DFT results

Formula, Space group, Method, Cell volume per atom [Å³/atom]
Cu2Ti, Cmcm, AM05, 13